First-principles data

Crystal	Symmetry	Method	Net magnetic moment [μB per atom]
Al2OsPa	P2_1/m	r2SCAN meta-GGA	0.00